Calculated properties

## S₅TaV (space group Pm, #6)
PET-MAD-S 1.6 (machine-learned potential) results
lowest optical phonon at the zone centre (negative if imaginary): 31.47 cm⁻¹

## hexagonal Gd₂O₃
CHGNet 0.3.0 (machine-learned potential) results
lowest optical phonon at the zone centre (negative if imaginary): 90.90 cm⁻¹

## AgCuLiS₂ (space group I4̄m2, #119), at a pressure of 4 GPa
PBEsol results
volume: 14.8 Å³/atom

## HfO₂ (space group Pbca, #61), biaxially strained by +2.4% in the (001) plane
LDA results
computed smallest direct gap: 3.793 eV
experiment: unstrained HfO2 (phase not stated): smallest direct gap 5.9 eV